- dehydroxylated pyrophyllite (Al2Si4O11) in P-1: rVV10 wavenumber of the lowest-lying optical phonon at the Brillouin zone centre (negative if imaginary) 72.28 cm⁻¹
- trigonal LaCu2InO4 in P-3m1, trigonal, -1.5% equibiaxial strain in (0001): HSE06 wavenumber of the lowest-lying optical phonon at the Brillouin zone centre (negative if imaginary) 33.33 cm⁻¹
- BaScCuTe3 in P21/m: r²SCAN wavenumber of the lowest-lying optical phonon at the Brillouin zone centre (negative if imaginary) 35.89 cm⁻¹, orientation-averaged phonon thermal conductivity at 300 K 1.082 W/(m K), lattice thermal conductivity (κxx + κyy + κzz)/3 at 300 K with one isotope per element 1.086 W/(m K)
- rhombohedral Mg2NH in R-3m, rhombohedral: r²SCAN wavenumber of the lowest-lying optical phonon at the Brillouin zone centre (negative if imaginary) 297.3 cm⁻¹
- tetragonal TiNiSi2 in P4/nmm, tetragonal: HSE06 wavenumber of the lowest-lying optical phonon at the Brillouin zone centre (negative if imaginary) 153.3 cm⁻¹
- rhombohedral CoI3 in R-3, rhombohedral, 6 GPa: r2SCAN+rVV10 wavenumber of the lowest-lying optical phonon at the Brillouin zone centre (negative if imaginary) 75.42 cm⁻¹
- cubic LaInF6 in Fm-3m, cubic, +1% equibiaxial strain in (001): r²SCAN wavenumber of the lowest-lying optical phonon at the Brillouin zone centre (negative if imaginary) 37.52 cm⁻¹, relative permittivity εr (electronic contribution, averaged over directions) 1.954, directionally averaged long-wavelength refractive index 1.398, optical anisotropy Δn (ne − no) 0.000
- tetragonal ZrPd6In in P4/mmm, tetragonal: PET-OMat-S (machine-learned potential) wavenumber of the lowest-lying optical phonon at the Brillouin zone centre (negative if imaginary) 93.29 cm⁻¹